* Ru(0001), with a quarter layer of O in hcp hollows (2×2), reaction RuCp2 → C10H9Ru* + H* (dissociative adsorption), 1.01 nm² cell: transition-state theory on rev-vdW-DF2//r2SCAN+rVV10 (remark: r2SCAN+rVV10 missed its lab check on barriers) log10 of the surface reaction rate constant in s⁻¹, starting from the adsorbed state, at 100 °C 10.4, log10 of the surface reaction rate constant in s⁻¹, starting from the adsorbed state, at 200 °C 11.1, log10 of the surface reaction rate constant in s⁻¹, starting from the adsorbed state, at 300 °C 11.5, log10 of the surface reaction rate constant in s⁻¹, starting from the adsorbed state, at 400 °C 11.8
* palladium at the Σ9 (114)[1-10] symmetric tilt grain boundary in bcc molybdenum, solute concentration at the boundary of 1 atom/0.84 nm²: r2SCAN (remark: only its sign was checked against measurements) effect of solute on work of separation, per solute atom, Rice-Wang (positive = cohesion-enhancing, negative = embrittling), without solute rearrangement to other surface sites -0.79 eV, areal change in separation energy caused by the solute, with no solute rearrangement to other sites on the fracture surface -0.15 J/m²
* a-InGaZnO4 at a low density of 4.75 g/cm³, O atom (bonded to 3 In and 1 Ga; 2.61 Å from the defect) at interstitial H (charge -1; as H on metal; nearest metals Ga at 1.7 Å, In at 2.0 Å, In at 2.4 Å, In at 3.2 Å and Ga at 3.4 Å): LAK on r2SCAN geometries (remark: such values missed their lab check; a learned potential made the glass; usually not the lowest form at this charge) electric quadrupole coupling constant C_Q of the O-17 nucleus -1.58 MHz
* rutile-type TiO2 with 1 Hf substituted for Ti per 8 formula units, (110) film clamped to the lattice of IrO2, space group Imm2, the ideal rutile cell's axes a ≤ b, single domain at 0 K and fixed strain: PBEsol (remark: the same calculation in r2SCAN+rVV10 missed its lab check; functionals give different space groups; for one orientation of the dopants; the cell is polar, so this may be a frozen ferroelectric's response; undoped rutile TiO2 comes out much too soft) out-of-plane εr between E = −1 and +1 MV/cm 173, out-of-plane induced polarization at 1 MV/cm 15.27 μC/cm2, stored energy density U (E = 1 MV/cm, out of plane) 7.30 J/cm³
* SiF3CH3_ad → SiF2CH3_ad + F_ad on RhSi(011) (MnP-type, Si-terminated, axes b < a < c): harmonic transition-state theory on optB88-vdW//rev-vdW-DF2 (remark: the same calculation in rev-vdW-DF2 missed its lab check on barriers) log10 of the rate constant of the forward reaction in s⁻¹ at 200 °C 3.6, log10 of the rate constant of the forward reaction in s⁻¹ at 300 °C 5.0, log10 of the rate constant of the forward reaction in s⁻¹ at 400 °C 6.0, log10 kb (s⁻¹ per site, unit coverages) at 300 °C 0.3, log10 of the reactive sticking coefficient at 300 °C -7.1
* a-Si3N4 slab terminated by NH2 (4.3 nm⁻²) and NH (4.3 nm⁻²), reaction N-H* + HfCp(NMe2)3 → N-Hf(C5H5)(NMe2)2* + HNMe2 (HfCp(NMe2)3 = (cyclopentadienyl)tris(dimethylamido)hafnium) at a full inhibitor layer of hexafluoroacetylacetone (enol) (bound by Hhfac + NH2* → C5HO2F6* + NH3; 1.7 per nm²), less one molecule per cell,, lateral cell area 1.16 nm², under 10 Pa of gas: transition-state theory on optB88-vdW//r2SCAN+rVV10 (remark: not checked against measurements; its edge-sharing tetrahedra may be unusually reactive; one patch of a glass that a learned potential made; the slab has a lower form; with estimated vibrations) log10(net TOF / s⁻¹) at 150 °C, without competing reactions 3.1, log10(net TOF / s⁻¹) at 250 °C, without competing reactions 2.2, log10(net TOF / s⁻¹) at 350 °C, without competing reactions 1.2
* amorphous indium gallium zinc oxide with an atomic ratio of In:Ga:Zn = 2:1:1, O atom (bonded to 1 In, 1 Ga and 1 Zn; 3.12 Å from the defect) at an O vacancy (charge +2; the missing O was bonded to 1 In and 2 Ga; nearest metals In at 2.1 Å, Ga at 2.6 Å, Ga at 2.7 Å, Zn at 3.2 Å and In at 3.3 Å): LAK on r2SCAN geometries (remark: such values missed their lab check; a learned potential made the glass) electric quadrupole coupling constant C_Q of the O-17 nucleus 5.48 MHz
* gaseous TaF4(SH): PBE0-D3(BJ) dipole moment of the molecule, μ 0.94 D, energy of the highest-lying occupied molecular orbital -8.69 eV, theoretical ΔE_HOMO-LUMO 5.89 eV, ZPE correction to the electronic energy 48.9 kJ mol⁻¹, standard entropy S° at 298 K 383 J/(mol K), strongest IR band position (harmonic) 645 cm⁻¹